Compound	Space group	System	Theory	Remark	Result
α-cristobalite SiO2(101) with 4.9 single silanols per nm²	-	reaction Mg-O-H* + Ti(OMe)4 → Mg-O-Ti(OMe)3* + MeOH (next cycle's ligand exchange; following O-H* + MgCp2 → O-Mg(C5H5)* + CpH and then O-Mg(C5H5)* + H2O → O-Mg(OH)* + CpH; the grafted Mg is bonded to two O and one OH of the surface), 1.63 nm² cell	RPBE//r2SCAN+rVV10	not checked against measurements; the starting surface has a lower form	ΔE_ads of the pre-reaction complex (negative when bound) -0.79 eV; overall reaction energy ΔE (isolated reactants → isolated products) -0.43 eV; energy of reaction with all products still adsorbed, relative to the isolated reactants -0.48 eV; desorption energy of the gaseous byproduct 0.05 eV
hydroxylated m-HfO2(-111) with terminal and bridging OH coverages of 2.3 and 2.3 nm⁻²	-	C atom (bonded to 2 H and 2 C; one of 2 alike) of intact adsorbed butanal, coverage = 0.76/nm2	PBEsol ΔSCF on r2SCAN+rVV10 geometries	not checked against measurements; a bond of the surface opens	core-level C 1s binding-energy shift (relative to C bonded to 2 H and 2 C in gaseous butanal, a mean over 2 such atoms) -1.33 eV
Si(111), with one OH on each top Si atom	-	ordered monolayer of the silanetriol C4H12O3Si (O-H* + R-Si(OH)3 → O-Si(OH)2R* + H2O, R = butyl), 3.91 molecules per nm², 2 per cell	BEEF-vdW on rev-vdW-DF2 geometries	not checked against measurements; the silanes aren't cross-linked	reaction energy per molecule relative to the uncoated surface and gas-phase molecules (negative = favorable) -0.78 eV
fluorinated β-Ga2O3(010), with 11.6 F per nm²	-	ligand transfer F* + GaCl3 → Cl* + GaFCl2, which hands Cl to a top Ga atom (originally bonded to 3 F and 2 O), 1.37 nm² cell	ωB97M-V//r2SCAN+rVV10	not checked against measurements; the ligand ends on another atom; the surface is metastable, as it has a lower form	reaction energy from the deepest bound state found to the separated products 2.13 eV
clean Ge(001)-2×1	-	reaction H2S(g) → SH* + H* (dissociative adsorption) at the two atoms of one dimer (bare Ge and bare Ge), 2.56 nm² cell	rev-vdW-DF2//r2SCAN+rVV10	r2SCAN+rVV10 missed its lab check on barriers	surface reaction barrier from the adsorbed reactant, E_act 0.38 eV; energy of the transition state above the separated reactants -0.29 eV; energy barrier of the reverse step 1.09 eV
lanthanum interstitial in amorphous TaN	-	relaxation started from the biggest holes in the network, averaged over sites	RPBE on r2SCAN geometries	not checked against measurements; a learned potential made the glass; an estimate, as the glass settled further at some sites	formation energy in the La-rich limit (bulk La reference) -0.02 eV
Cl-doped amorphous In-Ga-O (one Cl_O, In:Ga = 1:2)	-	-	DD-PBE0	a learned potential made the glass; not checked against measurements; a lower hop is often missed; one hop doesn't show how mobile it is	σ(E_m,min) over sites, Cl single hop, q = +1 0.84 eV
an O vacancy near the interface of SiO2 on the polar faces of 4H-SiC (model 3)	-	0.8 Å into the amorphous SiO2 from interface 1, the Si face, (0001), of 4H-SiC against SiO2, at a site bonded to 2 Si	HSE06	one site in one model	total spin magnetisation in charge state +2 0.00 Bohr magnetons; minimum silicon–silicon separation across the vacancy in the +2 charge state 3.59 Å
rock salt Al0.75Sc0.25N with As on 4.17% of the anion sites	-	stress-free, one quasi-random Al36Sc12N46As2 cell	PBEsol	the same calculation in r2SCAN+rVV10 missed its lab check	energy referenced to the wurtzite polymorph 179.0 meV per formula unit
wurtzite GaN	P63mc	F on N's site next to S on N's site, net spin 0 μB at charge +3 and 1 μB at charge +2, in a metastable form at charge +3	r2SCAN	one charge is never the lowest (negative U); the pair isn't bound at some charges; one vibration describes it poorly; such barriers missed their lab check, and real ones can be far lower	classical hole capture barrier at charge +2 from the configuration coordinate diagram 0.00 eV
3C-SiC	F-43m	W on Si's site, charge +1, 1 unpaired electron, no free-carrier scattering, 1e20 defects/cm³	HSE06 (partly with r2SCAN force constants) + T-matrix and Boltzmann transport	the same calculation in r2SCAN missed its lab check on dopants that give free carriers; the defect's scattering is probably a little low; leaves out scattering by the defect's spin or reorientation; from a small supercell, whose images affect the defect strongly; the force constants are rough	κ_L (300 K, defect IFC perturbation only) 278 W/(m K)
bare Ru(0001)	-	ordered monolayer of the amine C10H6F17N (R-NH2 → RNH2*, R = 1H,1H,2H,2H-perfluorodecyl), 3.17 molecules per nm², 2 per cell	rev-vdW-DF2	this kind of calculation missed its lab check; such changes were mostly too negative	work function shift relative to the uncoated surface -1.43 eV